We ran PBE0-D3(BJ)//ωB97X-D3(BJ) on the vapor-phase conversion of WCl6 to W(CH3N(CH3)NH)Cl5 by protonolysis with (CH3)2NNH2 (byproduct HCl) (remark: the same calculation in ωB97M-V missed its lab check on activation energies) and found that its ΔH‡ (298 K, singlet path, vs. separated reactants) is 59.6 kJ/mol.
When Al(N(CH3)2)2/Al3Ti(110) (Al-terminated) is calculated with optB88-vdW//rev-vdW-DF2 (remark: the same calculation in rev-vdW-DF2 missed its lab check), the formation energy (reference phases: Al(s), CH4(g), NH3(g), H2(g)) is 0.88 eV.
When the gas-phase dissociative ionization e⁻ + InMe2(NH3) → InMe2 + NH3⁺ + 2 e⁻ is calculated with PBE0-D3(BJ)//ωB97X-D3(BJ) (remark: not checked against measurements), the thermodynamic energy threshold E_thr at 0 K is 10.51 eV.
We ran r²SCAN on r²SCAN+rVV10 geometries on a surface Cu atom (bonded to 9 Cu, and to I of the adsorbate; level with the adsorbate-free surface's top heavy atom; one of 4 alike) beside intact adsorbed SiH2I2 on clean (111) surface of copper (surface coverage 1.14 nm⁻²) (remark: partly dissociated, with a bond stretched by over 18%; at best metastable, as a reacted form is lower) and found that its Bader charge on Cu in the ground state is 0.04 e and its final-state Bader charge of Cu, including the core-hole charge is 0.55 e.
We ran r²SCAN (VASP) on Bi occupying the Si lattice site at a (4,4)-type quadruple Shockley fault lying in the (0001) plane of SiC in P63mc, no. 186 (polytype 4H, Zhdanov numbers along the outward normal of the Si face, net charge +1) and found that its Bader charge of Bi at the site nearest the fault plane is 1.3 e, its d_min(Bi–C) at the site closest to the fault plane is 2.139 Å, its distance of the Bi atom from its nominal position when occupying the site nearest the fault plane is 0.00 Å, its Bader charge of Bi far from the fault is 1.3 e, its smallest bismuth–carbon separation well away from the fault is 2.139 Å and its off-center displacement of Bi far from the fault is 0.00 Å.
When Se on Ge's site in zinc-blende GeSi in F-43m (ordered model, charge +1, 1 unpaired electron, no free-carrier scattering, 1e20 defects/cm³, 300 K, relaxation-time approximation) is calculated with HSE06 (partly with r²SCAN force constants) + T-matrix and Boltzmann transport (remark: the same calculation in r2SCAN missed its lab check on dopants that give free carriers; leaves out scattering by the defect's spin or reorientation; from a small supercell, whose images affect the defect strongly; the real, disordered material conducts heat much less well), the frequency up to which the spectral thermal conductivity integrates to 50% of κ_lat is 1.4 THz and the phonon mean free path at 50% cumulative thermal conductivity is 360 nm.
When the gas-phase dissociative ionization e⁻ + CrO2H(OiPr) → CrO2H + OiPr⁺ (rearranged) + 2 e⁻ is calculated with B2GP-PLYP-D3(BJ)//ωB97X-D3(BJ) (remark: not checked against measurements; the double hybrid and the other functionals disagree; spin-contaminated), the thermodynamic energy threshold E_thr at 0 K is 11.90 eV.
We ran ωB97X-D3(BJ) on gaseous IrO2Cl⁻ (doublet, anion of: chlorodioxoiridium) and found that its center–ligand internuclear distance R(Ir–O) is 1.725 Å, its iridium–chlorine distance is 2.271 Å, its chlorine–iridium–oxygen angle is 117 deg and its O–Ir–O angle is 126 deg.
We ran r²SCAN on an In atom (bonded to 6 O; 3.98 Å from the defect) at interstitial H (charge -1; as a hydroxyl; nearest metals Zn at 2.4 Å, Ga at 2.6 Å, In at 2.6 Å, In at 2.7 Å and Ga at 2.9 Å) in InGaZnO4 in a low-density amorphous state at 5.24 g/cm³ (remark: such values missed their lab check, which had only other elements; a learned potential made the glass; metals trap two of the electrons, and in HSE06 such forms are almost never as stable as charge +1) and found that its ¹¹⁵In quadrupolar coupling constant C_Q is -274 MHz and its electric field gradient asymmetry parameter is 0.25.
When a C atom (in C9H24HfN3; bonded to 3 H and N; C-N 1.46 Å; one of 2 alike) of the adsorbed product of the step N-H* + Hf(NEtMe)4 → N-Hf(NEtMe)3* + HNEtMe on β-Si3N4(0001) termination carrying 6.0 NH2 + 6.0 NH per nm² (surface coverage 0.67 nm⁻²) is calculated with r²SCAN+rVV10 (remark: the product may have lower forms), the distance from C to its nearest bonded H neighbour is 1.09 Å, the largest bonded C–H distance is 1.10 Å and the height above the topmost non-hydrogen atom of the adsorbate-free surface is 3.1 Å.
We ran r²SCAN ΔSCF on an O atom (of a hydroxyl; neighbours Zn at 2.00 Å (which has 4 O), Zn at 2.12 Å (5 O), Zn at 2.19 Å (5 O); H at 0.990 Å; 0.99 Å from the defect) at interstitial H (charge +1; as a hydroxyl; nearest metals Zn at 2.4 Å, Zn at 2.5 Å, Zn at 2.6 Å, Zn at 2.8 Å and Zn at 2.9 Å) in amorphous In-Ga-Zn oxide (In:Ga:Zn = 1:3:6) (remark: a learned potential made the glass; includes a lasting rearrangement of the glass; without the cell's charged background, about 0.2 eV higher per unit of positive charge) and found that its O 1s core-level binding energy shift relative to the O average in the defect-free film is 1.25 eV.
When the reaction O-H* + HfCl4 → O-HfCl3* + HCl at a full inhibitor layer of butylphosphonic acid (bound by BuPO3H2 + OH* → PC4H10O3* + H2O; 4.5 per nm²), less one molecule per cell, on hydroxylated monoclinic ZrO2(-111), with 4.5 bridging OH per nm² (1.33 nm² cell, gas at 10 Pa) is calculated with transition-state theory on r²SCAN+rVV10 (remark: not checked against measurements; from a constrained structure, not a true saddle; the reference layer relaxed to a lower form; the true top may be higher; with estimated vibrations), the log10 of the frequency factor for reaction of the adsorbed molecule in s⁻¹ at 250 °C is 12.3 and the decadic logarithm of the rate coefficient in s⁻¹ for reaction out of the adsorbed state at 250 °C is 6.5.
We ran r²SCAN on an In atom (with a share of the trapped electrons; neighbours O at 2.10, 2.25, 2.33 and 2.40 Å; nearest metal In at 2.82 Å; 2.94 Å from the defect) at interstitial H (charge -1; as a hydroxyl; nearest metals In at 2.6 Å, In at 2.7 Å, In at 2.9 Å, In at 2.9 Å and Ga at 3.2 Å) in In-Ga-Zn oxide (amorphous, 3:2:1 metal atomic ratio) (remark: such values missed their lab check, which had only other elements; a learned potential made the glass; it may ionize in a larger cell; metals trap two of the electrons, and in HSE06 such forms are almost never as stable as charge +1) and found that its ¹¹⁵In quadrupolar coupling constant C_Q is -288 MHz and its electric field gradient asymmetry parameter is 0.54.
When CCCHCO/Ru(10-11) is calculated with rev-vdW-DF2, the net QTAIM charge on the adsorbate is -1.22 e, the ΔΦ_ads at an area of 0.93 nm² per adsorbate is 0.00 eV and the top harmonic vibrational frequency of the adsorbed species is 3034 cm-1.
When the reaction Si-C + H2 → Si-H + H-C of one molecule with one Si-C bond in hydrogenated amorphous silicon carbonitride (SiCN:H) with 39% H (modelled as Si36N22C28H54) (at one 1.85 Å bond picked as typical, with the attacked Si bonded to 1 H, 1 N and 2 C, and the leaving C to 1 H and 3 Si at angles of 106°, 110° and 116° to the bond) is calculated with transition-state theory on r²SCAN+rVV10 (remark: not checked against measurements; the glass is a bond-switching model; other bonds change too; may be several orders of magnitude too high; no tunnelling or back reaction), the log10 rate coefficient (s⁻¹, molecule already at the bond, 25 °C) is -43.8 and the log10 of the number of reactions per bond per second at 25 °C when equilibrated with the gas at 1 bar is -47.2.
We ran LAK ΔSCF on r²SCAN geometries on an O atom (of a hydroxyl; neighbours In at 2.14 Å (which has 6 O), In at 2.34 Å (6 O), In at 2.43 Å (5 O); H at 0.969 Å; 0.97 Å from the defect) at interstitial H (charge +1; as a hydroxyl; nearest metals In at 2.5 Å, In at 2.8 Å, In at 2.9 Å, In at 3.1 Å and In at 3.1 Å) in In-Ga-Zn oxide (amorphous, 3:1:1 metal atomic ratio) (remark: a learned potential made the glass; without the cell's charged background, about 0.2 eV higher per unit of positive charge) and found that its O 1s core-level binding energy shift relative to the O average in the defect-free film is 2.05 eV.
We ran HSE06 on r²SCAN+rVV10 geometries on an anti-aligned SnS2 bilayer in the AbC AcB registry (biaxially strained by -4%, stacking written from the bottom layer up, anion sites capitalized) (remark: not checked against measurements) and found that its E_VBM − E_vac(top) at 0.22 of the way from Γ to M is -6.994 eV, its layer-projected weight of the valence band maximum (VBM) on layer 1 from the bottom is 50 %, its layer-projected weight of the valence band maximum (VBM) on layer 2 from the bottom is 50 %, its E_CBM(M) − E_vac (top side) is -4.801 eV, its projected weight of the lowest-energy conduction band state on layer 1 from the bottom is 44 % and its projected weight of the lowest-energy conduction band state on layer 2 from the bottom is 56 %.
We ran DD-PBE0 on N occupying the oxygen site in amorphous 3:1:2 In-Ga-Zn oxide (at an O site originally bonded to Zn at 1.94 Å, Ga at 1.95 Å, Zn at 2.06 Å, In at 2.24 Å) (remark: a learned potential made the glass; not checked against measurements, and a related check on crystals missed; one site in one model; may include the glass's own relaxation) and found that its E_CBM - E(+1/-1) is 1.08 eV and its E(+1/-1) - E_VBM is 1.79 eV.
When a Si dangling bond (backed by three O) with added F near the interface of SiO2 on Si(110) (4.3 Å from interface 2 on the amorphous SiO2 side) is calculated with HISS (remark: one site in one model; the site was built around H, so may be tight; a lower structure may be missing; not checked against measurements), the passivation energy relative to F2 molecules (negative if exothermic) with the Fermi level at Si midgap is -6.04 eV and the passivation reaction energy ΔE_r (products minus reactants, HF source, 1/2 H2 by-product, E_F at mid-gap of Si) is -3.00 eV.
We ran ωB97M-V//ωB97X-D3(BJ) on gaseous Ru(PH3)⁻ (anion of: (phosphine)ruthenium) (remark: a ground state's spin is unsure; spin-contaminated) and found that its lowest-energy spin multiplicity is 2.
We ran ωB97M(2)//PBE0-D3(BJ) on the gas-phase reaction ZnH(OMe) → Zn + MeOH (remark: not checked against measurements) and found that its ΔrH(298 K) is 26.1 kJ/mol.
When Mn substituting for Al at the Σ3 (111)[1-10] symmetric tilt grain boundary in CsCl-type RuAl (6.49 solute atoms per nm²) is calculated with PBEsol (remark: the solute's site lies off the boundary plane), the magnetic moment of the Mn solute is 2.64 Bohr magnetons.
When H2O(a) + Cl(a) → HCl(a) + OH(a) on tetragonal MoSi2(112) (Si-terminated) is calculated with RPBE//rev-vdW-DF2 (remark: not checked against measurements), the ΔE of reaction with adsorbates at infinite separation is 0.31 eV.
When single-atom B adsorbate on the mixed Al+Co termination of CoAl(110) is calculated with optB88-vdW//rev-vdW-DF2 (remark: the same calculation in rev-vdW-DF2 missed its lab check), the formation energy referenced to gas-phase BH3 and H2 is -0.86 eV.
We ran transition-state theory on optB88-vdW//r²SCAN+rVV10 on the reaction CoCp(CO)2 → Co(CO)2* + C5H5* (CoCp(CO)2 = dicarbonyl(cyclopentadienyl)cobalt) on clean (100)-oriented TiN surface (1.16 nm² slab cell, gas phase at 10 Pa) (remark: r2SCAN+rVV10 missed its lab check on sticking probabilities; a higher saddle may lie on the way; a lower path may exist; the adsorbed molecule has a nearly broken bond; the saddle may be that of another motion) and found that its Arrhenius parameter E_a for the rate constant from the adsorbed state at 250 °C is 1.09 eV, its decadic logarithm of the rate coefficient in s⁻¹ for reaction out of the adsorbed state at 250 °C is 2.0 and its log10 of the site-normalized forward reaction rate in s⁻¹ at 250 °C, treating the reaction as irreversible is 1.9.
When the aqueous cleavage of the B-O bond of B(OH)2-OPO(OH)2 (a cluster model of borophosphosilicate glass) by acid hydrolysis with H3O⁺ (associative alternative to the lowest reaction path identified, at 1 M etchant with 3 more explicit waters) is calculated with LC-ωPBE-D3(BJ)/SMD//B3LYP-D4 (remark: this method missed its lab check; probably too high, as the hydronium must stay beside the bond), the Gibbs free energy barrier at 25 °C (largest rise from the reactants or any preceding minimum) is 48.0 kJ/mol.
When an O atom (bonded to 3 Ga at 1.85 to 2.02 Å) in In-Ga-Zn oxide (amorphous, 2:2:1 metal atomic ratio) (pristine structure from quench run 5) is calculated with HSE06 on r²SCAN geometries (remark: such values missed their lab check; a learned potential made the glass), the ¹⁷O C_Q is 4.28 MHz.
We ran LC-ωPBE-D3(BJ)/SMD//B3LYP-D4 on the aqueous reaction Si(NHSiH3)(OSiH3)(OH)-OSiH3 + H2O (Si-O bond cleavage, silicon oxynitride cluster model) (+3 explicit H2O, pure H2O, associative) (remark: this method missed its lab check) and found that its Gibbs free energy barrier at 25 °C (largest rise from the reactants or any preceding minimum) is 81.0 kJ/mol and its log10 of the reaction rate per bond in 1/s from the Eyring equation for pure water at 25 °C is -1.4.
We ran r²SCAN on interstitial O at the coincidence interface of B20 CoSi(001) with N-terminated TiN(111) (one solute atom per 1.15 nm², matched at 6:15 surface cells, rotated by 0°, TiN strained by 1.5% and -2.4%) (remark: not checked against measurements; an idealized interface, with no sites tried inside the TiN; may not be fully relaxed; the host has moments that may be an artifact; the interface was relaxed in a higher electronic state) and found that its free-surface segregation energy (interstitial, bulk CoSi reference, solute on the CoSi fracture face, negative = binding) is -4.05 eV.
We ran r²SCAN-D4//PBE0-D3(BJ) on the gas-phase reaction W(NtBu)2F2 → W(NtBu)2F + F and found that its BDE_298 is 577.1 kJ/mol.
We ran LAK with a full core hole on r²SCAN geometries on the O atom (of those within 4 Å) whose 1s level changes most at an O vacancy (charge +2) in In-Ga-Zn oxide (amorphous, 1:3:2 metal atomic ratio) (remark: such values missed their lab check; a learned potential made the glass; some sites include a lasting rearrangement of the glass) and found that its O K-edge onset shift relative to the same atom without the defect, averaged over the 5 sites bonded to 2 Ga and 1 Zn is -0.54 eV, its shift of the onset of the O K-edge absorption (relative to the same atom without the defect, mean over the 3 sites where it's bonded to 3 Ga) is -0.19 eV, its shift of the onset of the O K-edge absorption (relative to the same atom without the defect, mean over the 3 sites where it's bonded to 1 In, 2 Ga and 1 Zn) is 0.35 eV, its ⟨ΔE_centroid⟩ (O K-edge XAS, same atom with defect minus without, mean over 16 sites) is -0.09 eV, its shift in the centre of gravity of the O K-edge absorption with respect to the same atom in the absence of the defect, minimum across 16 sites is -0.67 eV and its maximum signed shift among 16 sites of the O K-edge NEXAFS centroid from that of the same atom in the defect-free cell is 0.43 eV.
When an H interstitial near where pseudomorphic Al0.25Ga0.75N meets the (0001) face of GaN (Ga-polar (0001) GaN/Al0.25Ga0.75N interface #1, site 2.7 Å into GaN, 1-fold coordinated to N at q = +1, 3-fold to Ga at q = -1) is calculated with HSE06 (remark: one site in one model; one charge is only metastable; its depth differs with its charge; this method missed its lab check), the (+1/0) charge transition level above the VBM of GaN is 3.73 eV, the conduction band minimum of GaN minus the (+1/0) charge transition level is -0.52 eV, the (+1/0) charge transition level above the VBM of Al0.25Ga0.75N is 3.97 eV and the conduction band minimum of Al0.25Ga0.75N minus the (+1/0) charge transition level is -0.26 eV.